DFT results

CrNiRh2 (No. 139)
functional: r²SCAN
minimum Cr–Rh interatomic distance: 2.61 Å
minimum Ni–Rh interatomic distance: 2.61 Å

bixbyite-type Cr2O3
functional: r2SCAN+U
minimum Cr–O interatomic distance: 1.96 Å

HoY4N5 (No. 139)
functional: r²SCAN
hole effective mass in the ab plane: 0.51 m0
hole mass parallel to the c-axis: 0.52 m0

La2Rh4CuSn3 (P-4m2)
functional: r²SCAN
La 5d orbital occupancy per atom: 2.0
normalized first moment of the occupied La 5d projected density of states about EF: -2.45 eV
La 4f orbital occupancy per atom: 0.2
normalized first moment of the occupied La 4f projected density of states about EF: -1.72 eV
Rh 4d orbital occupancy per atom: 8.5
normalized first moment of the occupied Rh 4d projected density of states about EF: -2.36 eV

K2Na3P3O10 (No. 15)
functional: r²SCAN
average K Bader charge: 0.87 e
average Na Bader charge: 0.90 e
average P Bader charge: 3.84 e
average O Bader charge: -1.60 e

Ta4V2Ge3C3 (No. 15)
functional: r²SCAN
average volume per atom: 13 Å3/atom

Hf2TiAgN (No. 123)
functional: r²SCAN
formation enthalpy: -0.8 eV atom⁻¹

V3Cr2Ni (No. 123)
functional: r²SCAN
remark: metallic, and in good metals electrons carry most of the heat
bulk/shear modulus ratio: 2.13
speed of sound (longitudinal): 5.89 km/s
transverse sound velocity: 3.16 km/s
Debye-averaged speed of sound: 3.53 km/s
Debye temp.: 453 K
minimum lattice thermal conductivity: 1.3 W m⁻¹ K⁻¹

Zr5Si4 (P63/mcm)
functional: r²SCAN
resistivity × MFP, worst axis: 34.4 ×10⁻¹⁶ Ω m²

YSc3Se4 (No. 65)
functional: r²SCAN
bulk modulus B0: 87 GPa

YBi2NiO6 (No. 146)
functional: HSE
computed direct gap Eg^dir: 1.24 eV
bandgap calculated with spin–orbit coupling (SOC): 1.11 eV

MgTaPd6 (No. 123)
functional: r²SCAN
bulk modulus B0: 173 GPa